Computed values

With r²SCAN, we obtain for SnGa$_{4}$Ag$_{5}$ (C2/m, no. 12) an avg. Bader charge (Ag) of -0.13 e, an avg. Bader charge (Ga) of 0.15 e and an avg. Bader charge (Sn) of 0.06 e.
With r2SCAN shifted to the HSE06 gap, we obtain for VZnAgO$_{4}$ (I$\bar{4}$, no. 82) an absorption threshold for vertical transitions at α = 1 μm⁻¹ of 3.85 eV, a theoretical optical absorption onset relative to E$_{g}$ of 0.09 eV, an absorption threshold for vertical transitions at α = 10 μm⁻¹ of 4.14 eV, an α$_{dir}$(589 nm) of 0.00 per μm and an ideal solar cell efficiency η (thickness L = 0.5 μm, direct absorption) of 0.2 %.
With r2SCAN+rVV10, we obtain for YRbTe$_{4}$ (P4/nbm, no. 125) an average atomic basin volume of rubidium from Bader analysis of 29.8 Å3, an average atomic basin volume of yttrium from Bader analysis of 16.4 Å3 and an average atomic basin volume of tellurium from Bader analysis of 41.0 Å3.
Calculations on La2Zn5Si3 (P-4m2) with r²SCAN yield a ΔE$_{f}$ of -0.40 eV atom⁻¹.
With r2SCAN+U, we obtain for MoNbMg$_{2}$O$_{6}$ (R3, no. 146) an average atomic basin volume of magnesium from Bader analysis of 4.7 Å3, an average atomic basin volume of niobium from Bader analysis of 9.0 Å3, an average atomic basin volume of molybdenum from Bader analysis of 12.4 Å3 and an average atomic basin volume of oxygen from Bader analysis of 13.4 Å3.
Calculations on GaH$_{2}$Br$_{5}$ (P1, no. 1) with r2SCAN+rVV10 yield a nearest-neighbour bond length d(H–Br) of 1.44 Å and a nearest-neighbour bond length d(Ga–Br) of 2.27 Å.
With r²SCAN, we obtain for AlPt$_{2}$LaSi (P4/nmm, no. 129) a density of states at the Fermi energy including spin-orbit interaction of 0.59 per eV per atom and an atomisation energy per atom including spin-orbit effects of 5.67 eV atom⁻¹.
Calculations on ZnV$_{2}$O$_{9}$P$_{2}$ (Pnma, no. 62) with r2SCAN+U yield an electric field gradient (EFG) V$_{zz}$ at zinc nuclei of 0.83 ×10²¹ V/m², an asymmetry parameter of the electric field gradient at Zn of 0.20, an unsigned quadrupole coupling constant (QCC) of Zn of 2.44 MHz and a highest nuclear quadrupole resonance frequency of zinc of 0.725 MHz.
Calculations on NpCuSrSe$_{4}$ (P2$_{1}$/m, no. 11) with r²SCAN yield an average atomic basin volume of strontium from Bader analysis of 19.2 Å3, an average atomic basin volume of copper from Bader analysis of 13.4 Å3, an average atomic basin volume of neptunium from Bader analysis of 20.9 Å3 and an average atomic basin volume of selenium from Bader analysis of 29.8 Å3.
With r²SCAN, we obtain for Sn$_{6}$Rh$_{4}$La (I$\bar{4}$2m, no. 121) an Im ε$_{inter}$ at ħω = 3 eV of 17 and an Im ε$_{inter}$ at ħω = 5 eV of 10.
Calculations on RbLuCdSe3 (Cmcm, orthorhombic) with r2SCAN+rVV10 yield a VB1–VB2 splitting of 0.03 eV.
With r2SCAN shifted to the HSE06 gap, we obtain for SnCrPdO$_{6}$ (P4$_{2}$nm, no. 102) a long-wavelength index of refraction of 2.69, an optical permittivity ε$_{opt}$ of 7.23, a RI at 589 nm of 3.11, a Δn (long-wavelength limit) of 0.149, a Δn(589 nm) of 0.302 and an absorption threshold for vertical transitions at α = 1 μm⁻¹ of 2.33 eV.
Calculations on Y4Ir4Ga (C2/m) with r²SCAN yield an unscreened plasma energy of the conduction electrons of 2.81 eV, a smallest principal Drude plasma energy ħω_p of 2.02 eV, a lowest volume plasmon energy E$_{p}$ of 12.75 eV, a localised surface plasmon Q factor (−ε$_{1}$/ε$_{2}$) for 633 nm light of 0.03, an α$_{s}$ (opaque sample) of 44 % and a visible transmittance T$_{vis}$ at a film thickness of 10 nm of 26 %.
Calculations on Tl$_{2}$Sr$_{4}$N (I4$_{1}$/amd, no. 141) with r²SCAN yield an Im ε$_{inter}$ at ħω = 3 eV of 8.7 and an Im ε$_{inter}$ at ħω = 5 eV of 3.6.
With r²SCAN, we obtain for Ti$_{5}$Si$_{3}$O (P6$_{3}$/mcm, no. 193) an Im ε$_{inter}$ at ħω = 0.5 eV of 65, an Im ε$_{inter}$ at ħω = 0.75 eV of 41, an Im ε$_{inter}$ at ħω = 1 eV of 27, an Im ε$_{inter}$ at ħω = 1.25 eV of 25, an Im ε$_{inter}$ at ħω = 1.5 eV of 24 and an Im ε$_{inter}$ at ħω = 2 eV of 20.
With r2SCAN shifted to the HSE06 gap, we obtain for VTi$_{2}$Se$_{4}$ (C2/m, no. 12) a RI (λ = 589 nm, close to the ac-plane normal) of 2.56, a n(589 nm) at 15° from c of 3.67 and an index of refraction at 589 nm along a principal axis tilted 40° from a of 4.16.
With r²SCAN, we obtain for Nb$_{2}$YSi$_{2}$ (I4/mmm, no. 139) an electron occupation of the 4d subshell per yttrium atom of 2.0, an occupied Y 4d band centre relative to E$_{F}$ of -2.58 eV, an electron occupation of the 4d subshell per niobium atom of 4.3, an occupied Nb 4d band centre relative to E$_{F}$ of -2.12 eV, an electron occupation of the 3p subshell per silicon atom of 3.0 and an occupied Si 3p band centre relative to E$_{F}$ of -3.16 eV.
With r²SCAN, we obtain for GaCa$_{3}$N$_{3}$ (Cmcm, no. 63) an electric field gradient (EFG) V$_{zz}$ at gallium nuclei of 19.0 ×10²¹ V/m², an asymmetry parameter of the electric field gradient at Ga of 0.51, an unsigned quadrupole coupling constant (QCC) of Ga of 78.4 MHz and a highest nuclear quadrupole resonance frequency of gallium of 40.8 MHz.
Calculations on Bi$_{4}$O$_{9}$B$_{2}$ (P2$_{1}$/c, no. 14) with r²SCAN yield a dE_g/dP of 1.0 meV/GPa, a theoretical ∂E$_{g}$/∂(ln V) of -0.07 eV, a theoretical direct-gap volume deformation potential a$_{V}$ of -0.07 eV and a bulk modulus −V(∂P/∂V) of 73.6 GPa.
With r²SCAN, we obtain for IrMoTa$_{6}$ (I4/mmm, no. 139) a cell volume per atom of 17.1 Å³ per atom.
With r²SCAN, we obtain for Rh$_{9}$MnW$_{2}$ (P4/mmm, no. 123) a cell volume per atom of 14.0 Å³ per atom.
Calculations on PtHgBr$_{5}$ (C2/c, no. 15) with r2SCAN+rVV10 yield a ΔE$_{f}$ of -0.39 eV atom⁻¹.
Calculations on Co$_{2}$Ac$_{3}$NaO$_{9}$ (P321, no. 150) with r2SCAN+U yield a maximum spin moment within an atomic sphere of 1.03 Bohr magnetons and an E(best non-AM order) − E(best AM order) of -8.7 meV per magnetic atom.
Calculations on TcHgO$_{4}$Cl (C2/m, no. 12) with r2SCAN+rVV10 yield a hole eff. mass (9° from c) of 1.4 m₀ and a m$_{h}$ at 9° to the (100) plane normal of 6.9 m₀.